Computed values

## Mg3BeTe4 [P-43m]
G0W0 with spin-orbit coupling results
theoretical band gap: 3.78 eV